DFT results

- vacant O site with 2 N occupying 2 adjacent O sites, near the amorphous Al$_2$O$_3$/amorphous InGaZnO$_4$ interface, 6.4 Å into the a-InGaZnO$_4$ from interface 1: HISS (remark: one site in one model; a metastable level in HSE06; the glass itself may hold the carrier; includes a wider rearrangement of the stack; an unsure charge correction; the same calculation in HSE06 missed its lab check) (+3/+2) charge transition level above the VBM of amorphous InGaZnO$_4$ 2.77 eV
- O vacancy with 2 added H atoms near the amorphous SiO$_2$/amorphous InGaZnO$_4$ interface, 5.6 Å into the a-SiO$_2$ from interface 1: r2SCAN meta-GGA (remark: one site in one model; one charge is only metastable; the passivant doesn't stay bonded at the defect; includes a wider rearrangement of the stack; an unsure charge correction; the same calculation in HSE06 missed its lab check) (+4/+3) charge transition level above the VBM of amorphous InGaZnO$_4$ 3.35 eV, (+4/+2) charge transition level above the VBM of amorphous InGaZnO$_4$ 1.71 eV